DFT results

NV₂ in P3̄1m, #162, H trapped at a vacancy of V, H next to 5 V and 2 N by r2SCAN → Bader charge of H -0.57 e, Bader volume of H 5.0 Å³
V_O containing one H in amorphous In_3Ga_1Zn_1O_x, charge 0, with H bonded to In at 1.72 Å, In at 2.18 Å, and 2.11 Å from the nearest O by r2SCAN (remark: a learned potential made the glass) → Bader charge of H -0.41 e
V_O containing one H in amorphous In_5Ga_1Zn_3O_x, charge 0, with H bonded to Zn at 1.62 Å, Zn at 1.68 Å, and 2.51 Å from the nearest O by r2SCAN (remark: a learned potential made the glass) → Bader charge of H -0.44 e
RhSi in Pnma, #62, interstitial hydrogen (Hᵢ) diffusion, at the highest saddle for diffusion along [010], H next to 1 Rh and 2 Si by r2SCAN → Bader charge of H -0.10 e, Bader volume of H 3.0 Å³
single H atom inserted into amorphous Ni₅₀Zr₅₀, in one cell, at the highest saddle of the easiest endless path, with nearby atoms Ni 1.65, Zr 2.06, Zr 2.08, Zr 2.14 Å away by r2SCAN (remark: a learned potential made the glass) → Bader charge of H -0.61 e, rough partial volume of H 2.6 Å³, largest displacement of a host atom (one of Zr) 0.10 Å
Al in Fm-3m, cleavage through a sheet of interstitial H in the (111) plane, 4.84 H per nm² or 1 per 3 primitive cells of the plane, neutral cell, cut between atomic planes 2.30 Å apart, with H on the relaxed surface after cleaving by r2SCAN → Bader charge of H -0.96 e, shortest H-Al distance 1.909 Å, height of H above the outermost host atom 0.92 Å
TeZn in F4̄3m, #216, interstitial H at the intrinsic stacking fault on (111), charge +1 by r2SCAN → Bader charge of H (on the lowest site in the fault) -0.24 e, distance from H to its nearest atom (on the lowest site in the fault) 1.684 Å, Bader charge of H (far from the fault) -0.24 e, distance from H to its nearest atom (far from the fault) 1.685 Å
one hydrogen atom at an oxygen vacancy site in amorphous InGaZnO₄ with a low density of 5.53 g/cm³, charge 0, with H bonded to Zn at 1.58 Å, Zn at 1.88 Å, and 2.47 Å from the nearest O by r2SCAN (remark: a learned potential made the glass) → Bader charge of H -0.34 e